Q: What does PBEsol give for Ge6SiC (space group P3m1) (-3.6% biaxial strain in the (0001) plane, other dimensions held)?
A: The calculated band gap is 0.0 eV.

Task: estimate the HSE06 result for Ni2Nb5 (space group No. 139) (at 16 GPa).
Answer: calculated band gap 0.0 eV

Task: estimate the HSEsol+SOC result for Lu2TeS (space group R-3m).
Answer: calculated band gap 0.0 eV

Q: What does r2SCAN+rVV10 give for W3S2 (space group No. 139) (on the lattice of Nb3S2)?
A: The calculated band gap is 0.0 eV.